Computed values

ZrSnS2SeTe (space group P3m1), 1 + 1 superlattice by rSCAN -> density of states within about 0.4 eV of the Fermi energy 0.123 states/eV per atom
hexagonal MgAu3 (space group P63/mmc, hexagonal) by rev-vdW-DF2 (remark: doubtful) -> density of states within about 0.4 eV of the Fermi energy 0.305 states/eV per atom
trigonal NaLiTi4O6 (space group P-3m1, trigonal), superlattice with a 1 + 1 repeat by revPBE (remark: doubtful: the average over energy may be far from the value at the Fermi level itself, and can even change the other way) -> density of states within about 0.4 eV of the Fermi energy 0.348 states/eV per atom
Fe6NiPt (space group P4/mmm), 1 + 1 superlattice by WC -> density of states within about 0.4 eV of the Fermi energy 1.056 states/eV per atom, spin polarization near the Fermi level -41.89 %, largest on-site spin moment 2.696 μB
orthorhombic FeNiB2 (space group Pmn21, orthorhombic) by TPSS -> density of states within about 0.4 eV of the Fermi energy 0.466 states/eV per atom
PdPtGeSi (space group Pm), 1 + 1 superlattice by PBE -> density of states within about 0.4 eV of the Fermi energy 0.281 states/eV per atom
cubic ZrAlFe4 (space group F-43m, cubic), superlattice with a 1 + 1 repeat by SCAN -> density of states within about 0.4 eV of the Fermi energy 0.632 states/eV per atom, spin polarization near the Fermi level -7.71 %, largest on-site spin moment 1.994 μB
Ba2TiRuO6 (space group P4/mmm) by TPSS -> density of states within about 0.4 eV of the Fermi energy 0.251 states/eV per atom, spin polarization near the Fermi level -15.92 %, largest on-site spin moment 1.243 μB
tetragonal WMo3 (space group P4/mmm, tetragonal) by r²SCAN -> density of states within about 0.4 eV of the Fermi energy 0.533 states/eV per atom
tetragonal NbW (space group P4/nmm, tetragonal), superlattice with a 2 + 2 repeat by PBE -> density of states within about 0.4 eV of the Fermi energy 0.651 states/eV per atom
Zr3CN (space group R-3) by LDA -> density of states within about 0.4 eV of the Fermi energy 0.602 states/eV per atom
orthorhombic SnSiGe (space group Pmma, orthorhombic), superlattice with a 1 + 1 repeat by RPBE -> density of states within about 0.4 eV of the Fermi energy 0.136 states/eV per atom